When oxygen incorporated on the fluorine sublattice (OF) (next to 1 Co and 2 Mg) in magnesium cobalt fluoride (MgCoF$_4$) in Cmmm (under +1% of biaxial strain in the (001) plane ({001} on the underlying tetragonal axes), 12.5% O) is calculated with HLE16, the total magnetic moment per cell is 7 μ_B and the highest spin moment of any atom is 2.830 μ_B. When carbon incorporated on the oxygen sublattice (CO) (next to 4 Gd) in pyrochlore Sn$_2$Gd$_2$O$_7$ (1 in 28) is calculated with r2SCAN, the total magnetic moment per cell is 58 μ_B and the highest spin moment of any atom is 6.942 μ_B.